Q: What does transition-state theory on rev-vdW-DF2//r2SCAN+rVV10 give for the reaction Hf(NO3)4 → HfN4O12* (with its ring open) at a full inhibitor layer of acetic acid (bound by AcOH → C2H3O2* + ½ H2; 7.6 per nm²) on clean (0001) surface of ruthenium (A = 1.57 nm², P = 10 Pa) (remark: not checked against measurements; an inhibitor lifts off the surface, over an unknown barrier; includes a rearrangement of the surface; the inhibitors move aside, over an unknown barrier; with estimated vibrations)?
A: The lg of the reactive collision probability at the surface at 250 °C is -4.3.

Q: What does r²SCAN give for oxygen vacancy in amorphous In–Zn–O (In:Zn = 1:2) (simulation cell of 156 atoms, sample ID 5, Fermi level at the conduction band bottom, energies vs. ½O2) (remark: a learned potential made the glass; not checked against measurements)?
A: The minimum formation energy among the sites for charge +2 is 1.74 eV.